1. TiSnPtSe6 in #8, on the lattice of TiSnPtS6: r2SCAN+rVV10 calculated smallest direct gap 0.601 eV
2. Ni6N in #162: PBEsol density of states within about 0.2 eV of the Fermi level 1.099 states/eV per atom